Computed values

Q: What does BEEF-vdW give for Sb1 Sc5 Se4 [Immm]?
A: The average DOS within approximately ±0.2 eV of the Fermi level is 0.606 states/eV per atom.

Q: What does r²SCAN give for arsenic on the tellurium site (AsTe) in Hg1 S1 Te1 Zn1 [P63mc] (1/8 substitution)?
A: The lattice constant a is 4.225 Å, the c is 13.85 Å, the average of the 4 shortest interatomic distances from the doping site is 2.450 Å and the volume change per atom is -1.700 %.

Task: estimate the r²SCAN result for Fe3 Ni4 Pd1 [Pmma].
Answer: average DOS within approximately ±0.4 eV of the Fermi level 0.647 states/eV per atom, spin polarisation of the electronic states near the Fermi level -57.42 % and maximum spin magnetic moment on a single atom 3.144 Bohr magnetons

Task: estimate the r²SCAN result for Nb substituting for Bi in SrBi2O6 [P-31m] (25% Nb) (remark: doubtful: two programs disagree under PBEsol).
Answer: median ħω of optical transitions 7.276 eV